First-principles data

1. orthorhombic PbCd2STe2 (space group No. 44), +1% biaxial strain in the (001) plane: DFT-HSE06 calculated band gap 1.63 eV
2. monoclinic Hf2TiSnTe6S2 (space group No. 10): PBEsol+DMFT calculated band gap 0.00 eV
3. monoclinic Si2CGe (space group No. 8), -0.75% biaxial strain in the (001) plane: DFT (LDA) calculated band gap 0.00 eV
4. orthorhombic BaIr2Sn5 (space group No. 71): DFT (LDA) calculated band gap 0.00 eV
5. V5Ir4Pd (space group P4/mmm), on the lattice of Nb5Ir4Pd: DFT (LDA) calculated band gap 0.00 eV
6. monoclinic C8H8BrNO2 (space group No. 4), +4.5% shear strain between [100] and [010]: HSE06+D3(BJ) calculated band gap 3.35 eV
7. tetragonal ordered Zr0.5Ti0.5PdCuAl (space group No. 115), +0.75% uniaxial strain along [001]: r2SCAN-L calculated band gap 0.00 eV
8. monoclinic beryllium diphosphide (space group No. 14), at 2.5 GPa: DFT-HSE06 calculated band gap 1.73 eV
9. tetragonal Cr2Mn3Al (space group No. 123), at 5 GPa: rMS-RPBEl calculated band gap 0.00 eV
10. monoclinic ZrTaSnS6 (space group No. 8), +1% biaxial strain in the (001) plane, other dimensions held: DFT (LDA) calculated band gap 0.00 eV
11. tetragonal LiAgIn2Se4 (space group No. 82), +2% biaxial strain in the (100) plane: DFT-PBEsol calculated band gap 0.65 eV
12. orthorhombic C2N2S2Se (space group No. 62), +1.2% biaxial strain in the (001) plane: r2SCAN+D3(BJ)-ATM calculated band gap 2.36 eV
13. tetragonal Sr4Zr3O10 (space group No. 139), +2% uniaxial strain along [100]: DFT-HSE06 calculated band gap 4.73 eV
14. tetragonal Pt2CoAl2 (space group No. 139), on the lattice of Ru2CoAl2: optB86b-vdW calculated band gap 0.00 eV
15. LiCaBN2 (space group I-4m2): DFT-HSE06 calculated band gap 3.52 eV
16. rhombohedral InGa6Sb5As2 (space group No. 160), +3% biaxial strain in the (0001) plane, other dimensions held: DFT-PBEsol calculated band gap 0.00 eV
17. Sc2TiO (space group P63/mmc), +2% biaxial strain in the (0001) plane: LAK calculated band gap 0.00 eV
18. Ti2S (space group P63/mmc), on the lattice of Ti2Se: DFT (LDA) calculated band gap 0.00 eV; vs experiment: unstrained Ti2S (Pnnm): band gap 0 eV (metallic, no gap)
19. cubic Cs2KRhCl6 (space group No. 225), on the lattice of Cs2AgRhCl6: DFT-PBEsol calculated band gap 1.81 eV
20. tetragonal Sn4PbTe5 (space group No. 87): DFT-PBEsol calculated band gap 0.00 eV
21. cubic MnIrCoAl (space group No. 216): DFT-r2SCAN calculated band gap 0.00 eV
22. Hf2Nb3Te4 (space group Cm), +1.2% shear strain between [001] and [010]: DFT-HSE06 calculated band gap 0.00 eV
23. orthorhombic BaIn (space group No. 63): DFT-HSE06 (remark: doubtful: it relaxed to a cell whose proportions differ from the given one's by over 8%) calculated band gap 0.00 eV
24. monoclinic La2SSe2 (space group No. 12): evGW@r2SCAN calculated band gap 3.43 eV